* gaseous ZrMe, name: methylzirconium: binary-encounter-Bethe (BEB) theory on Hartree-Fock orbitals with an ωB97M-V threshold (remark: not checked against measurements; Hartree-Fock's electronic state may differ from DFT's; a ground state's spin is unsure) total cross section for ionization by electron impact at 50 eV 9.64 Å², total cross section for ionization by electron impact at 70 eV 9.46 Å², total cross section for ionization by electron impact at 100 eV 8.73 Å², total cross section for ionization by electron impact at 200 eV 6.50 Å², total cross section for ionization by electron impact at 500 eV 3.67 Å², total cross section for ionization by electron impact at 1000 eV 2.19 Å²